| Crystal | Space group | System | Functional | Electronic density of states near the Fermi level (within about 0.4 eV) [states/eV per atom] |
|---|---|---|---|---|
| SeTe₃Ti₂ | P2₁/m | lattice fixed to that of Mo₂SeTe₃ | DFT-r2SCAN | 0.463 |